DFT results

[BKS (force field)] SiO2 (silicon(IV) oxide) in I41/amd: energy relative to the P6322 structure = -173.5 meV/atom